Computed values

1. YGa3N4 (Pmm2): GFN1-xTB (tight binding) lowest zone-centre optic mode frequency (negative when imaginary) 47.77 cm-1
2. NaGeN (P6_3mc): PBEsol cell volume per atom 14.1 Å³ per atom
3. HfZr2Se3Te3 (P31m): HSE06+D3(BJ) (remark: doubtful: it includes the strain energy of another functional's geometry) heat of formation -1.26 eV atom⁻¹
4. PtAgZn2 (Fm-3m): HISS C44 79.43 GPa, ν (Hill average) 0.384
5. SrCa3Ag6Ge2 (R3m): PET-MAD-S 1.6 (machine-learned potential) bulk modulus K 60 GPa
6. Mo5WH6 (P-62m): HSE06 cell volume per atom 8.6 Å³ per atom
7. AuAlSe2 (P2/c): SevenNet-0 (machine-learned potential) polycrystalline shear modulus in the Voigt-Reuss-Hill approximation 17.20 GPa, modulus of elasticity (Hill average) 46.30 GPa, ω_max(Γ) of the simulation cell 318.0 cm-1, ν (Hill average) 0.346, longitudinal acoustic velocity (polycrystalline average) 3.247 km s⁻¹, shear sound speed (polycrystalline) 1.576 km s⁻¹
8. monoclinic zirconia: LDA (VWN) (remark: doubtful: it includes the strain energy of another functional's geometry) relative energy vs. the P42/nmc polymorph -18.89 meV atom⁻¹
9. InAlN2 (P3m1), ε_biax = +0.5% in the (11-20) plane: evGW0@r2SCAN calculated minimum direct energy gap 2.071 eV; vs measured: Al0.5In0.5N (alloy, wurtzite, P63mc): optical gap = 2.56 eV (film, sputtered on sapphire, degenerate n-type 10^20-10^21 cm-3, Burstein-Moss shifted)
10. Ba2WMoO8 (I-4): MGGAC calculated electronic band gap 4.96 eV
11. Y2SnSe (R-3m): SCAN+rVV10 (remark: doubtful: it includes the strain energy of another functional's geometry) heat of formation -1.47 eV atom⁻¹
12. ScNiSn (F-43m): r2SCAN N(E) within ~0.2 eV of E_F 0.984 states/eV per atom, Fermi velocity averaged over the Fermi surface 3.120 10⁵ m/s, orientationally averaged unscreened plasma frequency 4.151 eV, bulk resistivity × MFP, directional mean 10.89 10⁻¹⁶ Ω m²
13. Zr3C2N (I4/mmm): PBEsol C33 530.2 GPa, C44 167.2 GPa, ν (Hill average) 0.204, longitudinal acoustic velocity (polycrystalline average) 8.422 km s⁻¹, shear sound speed (polycrystalline) 5.134 km s⁻¹, θ_D from the mean sound velocity 728.5 K
14. A15 trivanadium silicide, uniaxial strain ∥ [110]: -3%, transverse dimensions constant: r2SCAN lowest zone-centre optic mode frequency (negative when imaginary) 113.6 cm-1
15. LaHCl2 (P6_3/mmc): rVV10 cell volume per atom 22.7 Å³ per atom
16. CaLaAsS (R3m): r2SCAN+D3(BJ) lowest zone-centre optic mode frequency (negative when imaginary) 119.5 cm-1
17. K2NbBiO6 (Fm-3m): PET-OMAD-S (machine-learned potential) longitudinal acoustic velocity (polycrystalline average) 6.687 km s⁻¹, shear sound speed (polycrystalline) 3.959 km s⁻¹, θ_D from the mean sound velocity 547.0 K
18. HfPb2 (P4/nmm): PBEsol lowest zone-centre optic mode frequency (negative when imaginary) 23.42 cm-1
19. Al4BP5 (I-4m2): PET-MAD-S 1.6 (machine-learned potential) bulk modulus K 91 GPa
20. Sr2BN2I (R-3m): PBEsol C33 73.06 GPa, C44 10.52 GPa, ν (Hill average) 0.342, longitudinal acoustic velocity (polycrystalline average) 4.051 km s⁻¹, shear sound speed (polycrystalline) 1.984 km s⁻¹, θ_D from the mean sound velocity 234.4 K
21. NiMoO3 (R-3), ε_biax = -2% in the (0001) plane: PET-OMat-S (machine-learned potential) (remark: doubtful: it relaxed to a cell whose proportions differ from the given one's by over 8%) lowest zone-centre optic mode frequency (negative when imaginary) 152.9 cm-1
22. Ta2W2CN3 (Pmm2): PBEsol heat of formation -0.67 eV atom⁻¹
23. Ga5PAs4 (I-4m2), ε_biax = -0.8% in the (001) plane: GFN1-xTB (tight binding) cell volume per atom 23.5 Å³ per atom
24. MgV2Rh3 (P4/mmm): PET-OMat-S (machine-learned potential) lowest zone-centre optic mode frequency (negative when imaginary) 83.91 cm-1